Computed values

Crystal & Case & Functional & Remark & Result \\
\hline
Si(001)-(2×1)-H surface & reaction SiHSiH3(g) + H* → SiH2(SiH3)* (insertion in a surface bond) at a surface Ge atom next to Si, 2.36 nm² cell & ωB97M-V//r2SCAN+rVV10 & not checked against measurements; a structure isn't fully relaxed & E(product) − E(separated reactants) -2.94 eV \\
the reaction dmbd* → CH3C(CH2)C(CH2)CH2* + H* on Ru/Si-terminated CsCl-type RuSi(110) & dmbd: 2,3-dimethylbutadiene & r2SCAN+rVV10//rev-vdW-DF2 & not checked against measurements & ΔE of reaction with adsorbates at infinite separation 0.63 eV \\
the reaction cyclo[C(C(C)(CH2))CH(O)CHC(C)CHCH]* → cyclo[C(C(C)(CH2))CH(O)CC(C)CHCH]* + H* on Ru(0001) & - & RPBE//rev-vdW-DF2 & not checked against measurements & ΔE of reaction with adsorbates at infinite separation 0.92 eV \\
a-Al$_2$O$_3$ (7.2 OH/nm²) & reaction O-H* + MoCp2H2 → O-MoH(C5H5)2* + H2 (MoCp2H2 = bis(cyclopentadienyl)dihydridomolybdenum), 1.11 nm² cell & optB88-vdW//r2SCAN+rVV10 & not checked against measurements; one patch of a glass that a learned potential made; the slab has a lower form & energy of the separated products relative to the separated reactants -0.42 eV \\
amorphous MoO3 with 4.1 OH per nm² (a model of molybdenum's native oxide) & reaction O-H* + HfCl4 → O-HfCl3* + HCl, 1.46 nm² cell & HSE06-D3(BJ)//r2SCAN+rVV10 & not checked against measurements; one patch of a glass that a learned potential made & reaction energy to the adsorbed products, relative to the separated reactants -0.64 eV; energy of the separated products relative to the separated reactants -0.09 eV; gaseous product desorption energy 0.55 eV \\
hydroxylated m-ZrO$_2$(-111) with 4.5 bridging OH/nm² & reaction Mo(CO)6 → Mo(CO)5* + CO, 1.33 nm² cell & rev-vdW-DF2//r2SCAN+rVV10 & not checked against measurements & reaction energy to the adsorbed products, relative to the separated reactants -0.03 eV; energy of the separated products relative to the separated reactants 0.14 eV; gaseous product desorption energy 0.17 eV \\
a-SiO$_2$ (4.1 OH/nm²) & reaction O-H* + MoO2Cl2 → O-MoO2Cl* + HCl at a full inhibitor layer of bis(dimethylamino)dimethylsilane (bound by SiMe2(NMe2)2 + H* → SiC4H12N* + C2H7N; 2.1 per nm²), less one molecule per cell,, 1.45 nm² cell & r2SCAN+rVV10 & not checked against measurements; one patch of a glass that a learned potential made; the reference layer relaxed to a lower form; the slab has a lower form & reaction energy to the adsorbed products, relative to the separated reactants -0.10 eV; energy of the separated products relative to the separated reactants 0.27 eV \\
clean Mo(110) & reaction Ru(EtCp)(dmpd) → Ru(EtCp)* + dmpd* (Ru(EtCp)(dmpd) = (2,4-dimethylpentadienyl)(ethylcyclopentadienyl)ruthenium), 1.12 nm² cell & RPBE//r2SCAN+rVV10 & not checked against measurements & reaction energy to the adsorbed products, relative to the separated reactants -2.06 eV \\